Computed values

slab model of the tetragonal Hf0.5Zr0.5O2 (101) surface (P42/nmc, free-standing, 6 cation layers), indexed on a 3.6 × 3.6 × 5.2 Å cell, Hf and Zr in alternate planes, bare, doped with 1 La for Hf and 1 interstitial H per 45 Å² cell, dopants in the second cation layer by PBEsol on r²SCAN+rVV10 geometries (remark: the same calculation in r2SCAN+rVV10 missed its lab check; the doped film is only metastable; the doped film is only metastable with the dopants in the middle) -> segregation energy from the film's middle (negative if favorable) -0.437 eV per La
freestanding HfO2 membrane with (-111) faces and 6 cation layers, derived from the monoclinic P21/c polymorph, bare, doped with 1 La for Hf and 1 interstitial H per 44 Å² cell, dopants in the second cation layer by r²SCAN on r²SCAN+rVV10 geometries (remark: the same calculation in r2SCAN+rVV10 missed its lab check) -> segregation energy from the film's middle (negative if favorable) -0.098 eV per La